Simulation summary

Formula & Symmetry & Case & Functional & Theoretical electronic band gap [eV] \\
\hline
RbKOsO2F4 & Cm, no. 8 & at p = 8 GPa & DFT-PBEsol & 1.13 \\